Computed values

| Compound | Space group | Method | Result |
|---|---|---|---|
| InV4Te8 | F-43m | r2SCAN+rVV10 | magnitude of m_s(Te) with SOC 0.14 μ_B; net spin magnetic moment including spin–orbit interaction 7.09 μB per formula unit |
| Ni2PdTe2 | C2/c | r2SCAN meta-GGA | ρλ along the worst axis 21.5 ×10⁻¹⁶ Ω m² |